Computed values

Compound; Space group; Functional; Remark; Energy of mixing from GaSb and AlSb in the F-43m structure [meV/atom]
AlGaSb2; P-4m2; HSEsol; doubtful: it includes the strain energy of another functional's geometry; 2.811